[r2SCAN] Zr₄CoBi₂ [I4/mcm]: ρ_calc = 8.64 g/cm^3, formation energy ΔE_cp relative to the most competing phases = 11 meV atom⁻¹, E_coh = 4.98 eV per atom, electronic DOS g(E_F) = 0.46 per eV per atom
[r2SCAN] TiSn3O8 [Immm]: volume = 11.7 Å³ per atom